(101) surface of α-cristobalite SiO<sub>2</sub> with 4.9 Q³ silanols per nm², reaction Y-O-H* + SiH3(NiPr2) → Y-O-SiH3* + HNiPr2 (next cycle's ligand exchange; following O-H* + YCp3 → O-Y(C5H5)2* + CpH and then O-Y(C5H5)2* + H2O → O-Y(C5H5)(OH)* + CpH and then O-Y(C5H5)(OH)* + H2O → O-Y(OH)2* + CpH; the grafted Y is bonded to three O and one OH of the surface), 1.63 nm² cell by r²SCAN+rVV10 (remark: a surface group had already gained or lost an atom, unlike in the equation; the reference surface relaxed to a lower form; the starting fragment isn't quite the equation's) -> post-reaction HOMO level of the slab relative to E<sub>vac</sub> (any gaseous by-product removed) -7.17 eV, post-reaction slab LUMO (vs. vacuum, any volatile product removed) -1.59 eV, shift in the cell's dipole toward the vacuum after the step and purge of any gaseous product, referenced to the pre-step surface -0.33 e Å